DFT results

ordered Mg₀.₂₅Zn₀.₇₅Se [P4̄3m, no. 215], scandium-for-zinc substitution, chemically ordered alloy by DD-RSH-CAM -> shortest Sc–Se separation, defect charge +1 2.56 Å, distance of the Sc atom from the lattice site, charge +1 0.01 Å